Simulation summary

crystal & space group & system & method & remark & average electron effective mass [m_0] \\
\hline
huanzalaite (magnesium wolframate) & - & -0.5% biaxial strain in the (001) plane & mTASK & - & 2.85 \\
fluorotribromomethane (CBr$_{3}$F) & Pnma, No. 62 & - & r2SCAN+D3(BJ)+SOC & doubtful & 1.51 \\
AsB$_{4}$P$_{3}$ & I$\bar{4}$2m, No. 121 & - & GFN1-xTB (tight binding) & doubtful & 0.45 \\
BBe$_{2}$HO$_{3}$ & R$\bar{3}$c, No. 167 & -3% biaxial strain in the (0001) plane & mTASK & doubtful & 3.91 \\
Hf$_{2}$N$_{3}$Na & P$\bar{3}$m1, No. 164 & - & DFT (r2SCAN) & - & 0.65 \\
GaIn$_{2}$N$_{6}$Sc$_{3}$ & Pm, No. 6 & - & LAK & - & 0.28 \\
BaAsO3 & Fm-3m & - & DFT (r2SCAN) & - & 0.25 \\
In2S3 & R-3c & +1.8% shear strain between [11-20] and [1-100] & BEEF-vdW & - & 0.08 \\